Computed values

Formula, Symmetry, Theory, Mean separation ⟨d⟩ between aluminum and its 4 closest neighbors [Å], Mean separation ⟨d⟩ between gallium and its 4 closest neighbors [Å]
Al4As3GaP2, "Cm, monoclinic", r2SCAN meta-GGA, 2.419, 2.429